Computed values

## gallium zinc oxide (amorphous, 1 Ga per 5 Zn), O atom (bonded to 4 Zn; 3.35 Å from the defect) at an O vacancy (charge 0; the missing O was bonded to 4 Zn; nearest metals Zn at 1.6 Å, Zn at 1.7 Å, Zn at 1.7 Å, Zn at 2.0 Å and Zn at 3.1 Å)
DFT-r2SCAN results
remark: such values missed their lab check; a learned potential made the glass
quadrupole coupling C_Q of ¹⁷O: 2.64 MHz
field-gradient asymmetry η: 0.43